Calculated properties

When K2PtO2 (space group Cmc21) is calculated with TM (remark: doubtful), the harmonic mean of the directional hole effective masses is 2.255 m_e.